Simulation summary

* RuHfI6 (space group P-31m, no. 162), (0001)-plane biaxial strain: +0.75%: r²SCAN+D3(BJ) lowest Γ-point phonon frequency excluding acoustic modes (imaginary reported as negative) -47.63 cm^-1
* BaCdTiSe4 (space group P4/nbm): SevenNet-0 (machine-learned potential) lowest Γ-point phonon frequency excluding acoustic modes (imaginary reported as negative) 28.12 cm^-1
* Al3GaN3P (space group Cm, no. 8): DFT (r2SCAN) lowest Γ-point phonon frequency excluding acoustic modes (imaginary reported as negative) 148.3 cm^-1
* Ba2CuAu (space group P63/mmc), +1.5% uniaxial strain along [1-100], other dimensions held: CHGNet 0.3.0 (machine-learned potential) lowest Γ-point phonon frequency excluding acoustic modes (imaginary reported as negative) 11.16 cm^-1